Calculations on Fe₂Pd₃Ni₃ (Pmmm, No. 47) (ε_biax = -1% in the (001) plane) with HISS yield a density of states within about 0.2 eV of the Fermi level of 0.264 states/eV per atom, a spin polarisation near the Fermi level of -23.86 % and a largest spin moment on one atom of 3.536 μB.

With DFT-r2SCAN, we obtain for MnNi₅Al (P4/mmm, No. 123) (remark: not the ground state) a density of states within about 0.4 eV of the Fermi level of 0.944 states/eV per atom, a spin polarisation near the Fermi level of -22.42 % and a largest spin moment on one atom of 3.613 μB.